optB86b-vdW on r²SCAN geometries predicts that Fe on N's site in Ti2CN (space group I41/amd) (an ordered alloy) (remark: not checked against measurements) has a Fe impurity formation energy, referenced to bulk Fe and N₂ of 6.74 eV.
r²SCAN predicts that sulfur trapped by the titanium vacancy in TiC (space group Fm3̄m) (S at Ti vacancy, 5 Ti and 6 C neighbours, host C displaced off lattice sites, vacancy formation included, S₂ gas and elemental Ti references) (remark: not checked against measurements) has a solution energy without ZPE correction of 5.26 eV and a ZPE-corrected solution energy of 5.31 eV.
RPBE on rescaled r²SCAN geometries gives interstitial S in RuO2 (space group P42/mnm) (most stable site, S next to 3 O, host Ru displaced off the lattice sites, S taken from S2 gas) (remark: not checked against measurements; run without spin, though r2SCAN would give the crystal moments) a solution energy without ZPE correction of 3.18 eV and a solution energy including r2SCAN zero-point energy of 3.28 eV.
r²SCAN gives interstitial Rh in amorphous In₂O₃ (charge state -1, E_F at midgap, averaged over the lowest-energy site of each cell) (remark: not checked against measurements; a learned potential made the glass) a formation energy in the Rh-rich limit (bulk Rh reference) of 1.85 eV and an insertion energy relative to an isolated Rh atom of -3.56 eV.
optB86b-vdW on r²SCAN geometries gives an aluminum substitutional on silicon (Al_Si) in RuSi (space group Pm3̄m) (remark: not checked against measurements) a solution energy of Al relative to bulk Al and bulk Si of -0.66 eV.
r²SCAN gives a chromium interstitial (Crᵢ) in TaTiN₂ (space group I4₁/amd) (alloy with an ordered atomic arrangement) (remark: not checked against measurements) a Cr defect formation energy (reference: elemental bulk Cr) of 6.14 eV.
r²SCAN predicts that oxygen trapped by the aluminum vacancy in AlV₂C (space group P6₃/mmc) (2 Al and 2 V around the O atom, energy to form the vacancy counted, O₂ gas as the O source, removed Al placed in a pure Al reservoir) (remark: not checked against measurements) has a solution energy without ZPE correction of -0.70 eV and a ZPE-corrected solution energy of -0.67 eV.
r²SCAN predicts that a palladium substitutional on molybdenum (Pd_Mo) in MoC (space group P6̄m2) (rich limits from the elemental reference phases or the onset of spontaneous vacancy formation, neglecting secondary compound phases) (remark: not checked against measurements) has a heat of solution of bulk palladium at the Mo-rich limit of 3.30 eV and a heat of solution of bulk palladium at the C-rich limit of 2.87 eV.
PBEsol on r²SCAN geometries predicts that a vanadium interstitial in AlTa₂C (space group P6₃/mmc) (remark: not checked against measurements) has a V defect formation energy (reference: elemental bulk V) of 2.57 eV.
DD-PBE0 on r²SCAN geometries predicts that a single Mn atom inserted into an amorphous SiCN:H network with 39 at.% H (charge 0 e, most stable site in each amorphous cell, cell-averaged) (remark: not checked against measurements; the glass is a bond-switching model; the glass settled further in some cells) has an insertion energy relative to an isolated Mn atom of -1.63 eV.
optB86b-vdW on r²SCAN geometries predicts that Cr on Zr's site in ZrB2 (space group P6/mmm) (rich limits set by the pure elements or spontaneous vacancies, ignoring other compounds) (remark: not checked against measurements; may not be converged with the cell's size) has a heat of solution of bulk chromium at the Zr-rich limit of 3.48 eV and a heat of solution of bulk chromium at the B-rich limit of 0.33 eV.
optB86b-vdW on r²SCAN geometries gives a rhenium interstitial (Reᵢ) in Mo₃Si (space group Pm3̄n) (remark: not checked against measurements; it pushes an atom of Si off its site) a Re defect formation energy (reference: elemental bulk Re) of 6.95 eV.